First-principles data

| crystal | symmetry | theory | result |
|---|---|---|---|
| KNa2AuS2 | Pnnm | HSE06 | calculated minimum direct band gap 3.274 eV; reciprocal of the direction-averaged inverse hole effective mass 2.207 m_0; arithmetic mean of the Voigt and Reuss shear moduli 7.17 GPa; Hill Young's modulus EH 18.85 GPa; isotropic Poisson ratio (VRH) 0.314; polycrystalline longitudinal sound velocity 2.806 km/s |
| AlBiO3 (aluminum bismuth oxide) | C2/m | DD-r2SCANH | calculated minimum direct band gap 5.008 eV |